* Sc3IrO6 (No. 148): r2SCAN theoretical lowest direct bandgap 2.51 eV
* chalcopyrite CuAlSe2 (No. 122), neutral missing Cu atom (v_{Cu}): r2SCAN with the RPA's correction RPA-corrected copper vacancy formation energy 0.68 eV
* Mn3Ga2Al2 (No. 12): r2SCAN net spin moment 0.00 μ_B/atom
* Ni2AuAl(102) (No. 123), no spin: r2SCAN γ_surf 1.65 J/m²
* La36W5SbO72 (No. 2): PBEsol volume 15.7 Å³ per atom
* Cd8Zn8OSe8S7 (P1), no spin: r2SCAN crystallographic density Dx 5.12 g/cm³, energy of cohesion 2.78 eV per atom
* Ga4GeAs2Se (No. 121): r2SCAN+rVV10 volume 23.0 Å³ per atom
* Na3LuF6 (No. 146): DD-r2SCANH with spin-orbit coupling theoretical band gap 12.82 eV
* Ba7SnTa16O48 (No. 162): r2SCANh crystallographic density Dx 7.10 g/cm³, E_hull (compound itself excluded from the hull) 30 meV atom⁻¹
* YPdSi (No. 59): r2SCAN shear modulus μ 58 GPa, elastic modulus 150 GPa
* FeSi2 (No. 64): r2SCAN+rVV10 crystallographic density Dx 5.11 g/cm³, E_hull (compound itself excluded from the hull) -103 meV atom⁻¹, energy of cohesion 5.16 eV per atom [measured: density = 4.93 g/cm³ (298 K, pycnometric)]
* Sc4As3S(010) (No. 65): r2SCAN γ_surf 0.72 J/m²